WS2, sheet, +1% uniaxial strain along a shortest lattice vector, other dimensions held / Stillinger-Weber (force field) / lowest optical phonon at the zone centre (negative if imaginary): 276.4 cm⁻¹